Computed values

crystal & case & theory & remark & result \\
\hline
diamond (carbon) & substitutional B complexed with substitutional N, in the q = 0 charge state & DFT (r2SCAN) & such values missed their lab check & mean initial-state C 1s binding energy shift of 3 atoms at 1.9 Å from the defect centre, relative to the pristine crystal 1.28 eV; mean initial-state C 1s binding energy shift of 3 atoms at 2.0 Å from the defect centre, relative to the pristine crystal -1.34 eV; mean initial-state C 1s binding energy shift of 2 atoms at 2.6 Å from the defect centre, relative to the pristine crystal 0.20 eV; mean C 1s BE shift vs. defect-free bulk in the initial-state approximation (3 atoms 3.2 Å from the defect centre, lower-valued of 2 groups at this distance) -0.26 eV; initial-state C 1s core-level binding energy shift relative to the pristine crystal, averaged over 3 atoms at 3.2 Å from the defect center (higher value of 2 inequivalent site types at that distance) 0.26 eV \\
4H-silicon carbide & O replacing C complexed with a vacant C site, 4H stacking, Q = +2 e, at C positions with 4-fold (1.89 Å) and 4-fold (1.88–1.90 Å) Si coordination & DFT (r2SCAN) & such values missed their lab check & mean initial-state C 1s binding energy shift of 2 atoms at 2.6 Å from the defect centre, relative to the pristine crystal 1.14 eV; mean initial-state C 1s binding energy shift of 2 atoms at 2.7 Å from the defect centre, relative to the pristine crystal 1.06 eV; initial-state C 1s core-level binding energy shift relative to the pristine crystal for an atom 3.5 Å from the defect center 1.08 eV; initial-state C 1s core-level binding energy shift relative to the pristine crystal for an atom 3.8 Å from the defect center 0.72 eV; mean initial-state C 1s binding energy shift of 2 atoms at 4.1 Å from the defect centre, relative to the pristine crystal 1.00 eV; mean initial-state C 1s binding energy shift of 2 atoms at 4.3 Å from the defect centre, relative to the pristine crystal 0.69 eV \\